At the PET-OMAD-S (machine-learned potential) level, Y2ZnAl3 (P3m1) shows a lowest optical phonon at the zone centre (negative if imaginary) of 106.9 cm⁻¹.

According to PET-MAD-S 1.6 (machine-learned potential), intermetallic Ag4Zn2InGa (Cmmm, No. 65) (under uniaxial strain of +1.5% in the [001] direction) has a lowest optical phonon at the zone centre (negative if imaginary) of 26.12 cm⁻¹.

According to r²SCAN, Mg2SeTe (I-42d, No. 122) (-1.5% isotropic strain within the (100) plane) has a lowest optical phonon at the zone centre (negative if imaginary) of 67.23 cm⁻¹, a mean lattice thermal conductivity at 300 K of 10.60 W/(m K), a lattice thermal conductivity across the c axis at 300 K of 10.76 W/(m K), a lattice thermal conductivity along the c axis at 300 K of 10.29 W/(m K) and a mean lattice thermal conductivity at 300 K with a single isotope of each element of 11.11 W/(m K).

According to r²SCAN, GaB2N2P (I-4m2) (at 6 GPa) has a lowest optical phonon at the zone centre (negative if imaginary) of 210.2 cm⁻¹, a mean lattice thermal conductivity at 300 K of 51.46 W/(m K), a lattice thermal conductivity across the c axis at 300 K of 60.86 W/(m K) and a mean lattice thermal conductivity at 300 K with a single isotope of each element of 55.06 W/(m K).